Formula  Symmetry  Functional  Result
Ti₂Cu  I4/mmm, no. 139  GGA-PBE  density 5.70 g/cm³; energy above the lowest-energy combination of other phases -29 meV per atom; atomization energy per atom 4.82 eV per atom; electronic density of states at the Fermi level N(E_F) 0.52 per eV per atom
CsAlGe3O8  P42/m  r2SCAN+rVV10  density 5.94 g/cm³; energy above the lowest-energy combination of other phases 50 meV per atom; atomization energy per atom 5.22 eV per atom